According to PBEsol, Pb2Se3Sn (100) (Cmmm, No. 65) (9.1 Å thick film) (remark: doubtful) has an E_surf of 0.23 J m-2.